| formula | space group | method | rigidity modulus [GPa] | E-modulus [GPa] |
|---|---|---|---|---|
| rhombohedral LaCdAsO | R-3m | r²SCAN | 41 | 106 |